Computed values

1. α-alumina (R-3c, #167), O-site vacancy paired with Al-site C (V_{O}–C_{Al}), charge +3, C1 symmetry, local vibrational mode: the highest of 3: DFT-r2SCAN fractional contribution of the defect's carbon atom to the kinetic energy of the mode 0.74, fractional contribution to the mode's kinetic energy from the larger contributor of 2 oxygen atoms 1.29 Å from the defect's carbon 0.15, fractional contribution to the mode's kinetic energy from the smaller contributor of 2 oxygen atoms 1.29 Å from the defect's carbon 0.07, angle between the c axis and the displacement of the defect C atom 88 deg
2. zinc-blende gallium arsenide (F-43m, #216), H at an interstitial site paired with Ga-site B (H_{i}–B_{Ga}), charge 0, C3v symmetry, local vibrational mode: the highest of 4, mainly a stretch of B-H: DFT-r2SCAN fractional contribution of the defect's hydrogen atom to the kinetic energy of the mode 0.93, fractional contribution of the defect's boron atom to the kinetic energy of the mode 0.07, displacement angle θ relative to ⟨111⟩ (defect H) 0 deg
3. silicon-I, O at an interstitial site paired with a Pt substitutional (O_{i}–Pt_{Si}), charge 0, Cs symmetry, local vibrational mode: the highest of 2, an asymmetric Si-O-Si stretch: DFT-r2SCAN fractional contribution of the defect's oxygen atom to the kinetic energy of the mode 0.81, fraction of the mode's kinetic energy on a Si atom 1.62 Å from the defect's O atom (larger fraction of 2 such atoms) 0.10, lower of the kinetic energy distribution (KED) fractions for the 2 silicon atoms 1.62 Å from the defect's oxygen 0.09, displacement angle θ relative to ⟨111⟩ (defect O) 0 deg
4. diamond (carbon), H at an interstitial site paired with the C self-interstitial (H_{i}–C_{i}), charge +1, Cs symmetry, local vibrational mode: the highest of 6 found about its light atoms, mainly a stretch of C-H: DFT-r2SCAN fractional contribution of the defect's hydrogen atom to the kinetic energy of the mode 0.94, fractional contribution of the defect's carbon atom to the kinetic energy of the mode 0.06, displacement angle θ relative to ⟨110⟩ (defect H) 4 deg
5. baddeleyite-type hafnium oxide, Hf-site Si paired with Hf-site Si (Si_{Hf}–Si_{Hf}), charge 0, C1 symmetry, local vibrational mode: the highest of 2, mainly a stretch of O-Si: DFT-r2SCAN fraction of the mode's kinetic energy on one O atom 1.65 Å from the defect Si atom 0.74, fraction of the mode's kinetic energy on the defect Si atom that is closer to its nearest O 0.16, fraction of the mode's kinetic energy on one O atom 1.71 Å from the defect Si atom 0.04
6. 4H-SiC (P63mc), interstitial H next to interstitial N, 4H polytype, charge +1, Cs symmetry, local vibrational mode: the 4th highest of 5, a bend or wag of H across its bond to C: DFT-r2SCAN fractional contribution of the defect's hydrogen atom to the kinetic energy of the mode 0.94, fraction of the mode's kinetic energy on a C atom 1.09 Å from the defect's H atom 0.03, angle between the c axis and the displacement of the defect H atom 90 deg
7. monoclinic IGZO (P2/m, #10), H at an interstitial site paired with an In-site vacancy (H_{i}–V_{In}), Ga and Zn ordered in rows, charge -2, Cs symmetry, local vibrational mode: the 2nd highest of 3, a bend or wag of H across its bond to O: DFT-r2SCAN fractional contribution of the defect's hydrogen atom to the kinetic energy of the mode 0.88, fraction of the mode's kinetic energy on one O atom 0.98 Å from the defect H atom 0.09
8. α-quartz silica (P3_221, #154), Si-site C (C_{Si}), charge 0, C2 symmetry, local vibrational mode: the 4th highest of 6, in a phonon gap: DFT-r2SCAN fractional contribution of the defect's carbon atom to the kinetic energy of the mode 0.30, fractional contribution to the mode's kinetic energy from the larger contributor of 2 oxygen atoms 1.40 Å from the defect's carbon 0.11, fractional contribution to the mode's kinetic energy from the smaller contributor of 2 oxygen atoms 1.40 Å from the defect's carbon 0.11, fractional contribution to the mode's kinetic energy from the larger contributor of 2 oxygen atoms 1.38 Å from the defect's carbon 0.11, fractional contribution to the mode's kinetic energy from the smaller contributor of 2 oxygen atoms 1.38 Å from the defect's carbon 0.11, fraction of the mode's kinetic energy on a nearby Si atom (largest contribution among 4 such atoms) 0.06
9. β-silicon nitride (P6_3/m, #176), Si-site Mg paired with Si-site Hf (Mg_{Si}–Hf_{Si}), charge 0, C1 symmetry, local vibrational mode: the highest of 4, mostly of atoms other than the defect's Mg: DFT-r2SCAN fraction of the mode's kinetic energy on one N atom 1.90 Å from the defect Mg atom 0.69, mode kinetic energy fraction on the larger contributor of 2 nearby Si atoms 0.09, normalised kinetic energy distribution (KED) weight of the Si atom contributing less to the mode out of 2 nearby 0.07, fraction of the mode's kinetic energy on one N atom 1.92 Å from the defect Mg atom 0.03
10. wurtzite GaN (P63mc), Al on Ga's site next to interstitial H, charge -1, Cs symmetry, local vibrational mode: the 6th highest of 6, in a phonon gap: DFT-r2SCAN fractional contribution of the defect's aluminum atom to the kinetic energy of the mode 0.51, fraction of the mode's kinetic energy on a Ga atom 1.83 Å from the defect's H atom 0.05, fraction of the mode's kinetic energy on a Ga atom 1.84 Å from the defect's H atom 0.05, fraction of the mode's kinetic energy on one N atom 1.93 Å from the defect Al atom 0.03, fraction of the mode's kinetic energy on one N atom 1.98 Å from the defect Al atom 0.03, angle between the c axis and the displacement of the defect Al atom 53 deg
11. cuprite (cuprous oxide), H at an interstitial site paired with H at an interstitial site (H_{i}–H_{i}), charge 0, C1 symmetry, local vibrational mode: the 3rd highest of 6 found about its light atoms: DFT-r2SCAN (remark: the structure may be metastable in r2SCAN; the defect has a further local mode, which wasn't calculated) E_kin(atom)/E_kin(mode) for the defect H nearest to Cu 0.97, angle of the vibration direction to a ⟨110⟩ axis for the defect's hydrogen atom nearest to copper 20 deg
12. 2H-molybdenum disulfide, H at an interstitial site paired with S-site C (H_{i}–C_{S}), 2H polytype, at the measured lattice, charge -1, C3v symmetry, local vibrational mode: the 2nd highest of 5, a bend or wag of H across its bond to C, 2-fold degenerate: DFT-r2SCAN fractional contribution of the defect's hydrogen atom to the kinetic energy of the mode 0.88, fractional contribution of the defect's carbon atom to the kinetic energy of the mode 0.11